First-principles data

Q: What does transition-state theory on optB88-vdW//r²SCAN+rVV10 (no better than guessing on published processes) give for the initial uptake of RuO4 after the inhibitor thiophene (100 Pa; a layer with a one-molecule gap in each cell wherever it stays) on bare Ru(0001) versus methylated amorphous SiO2 (a model of SiOCH), with 2.8 Si-CH3 and 1.4 OH per nm² (precursor at 10 Pa) (remark: r2SCAN+rVV10 missed its lab check on sticking probabilities; first steps on ideal surfaces, not a film's selectivity; one patch of a glass that a learned potential made; the slab may have a lower form; this approach missed its lab check on selectivity; uptake on Ru(0001) may be too high; uptake on SiOCH may be too low)?
A: The log10[uptake rate on Ru(0001) / uptake rate on SiOCH] at 150 °C is 12.0, the log10[uptake rate on Ru(0001) / uptake rate on SiOCH] at 250 °C is 10.5 and the log10[uptake rate on Ru(0001) / uptake rate on SiOCH] at 350 °C is 9.5.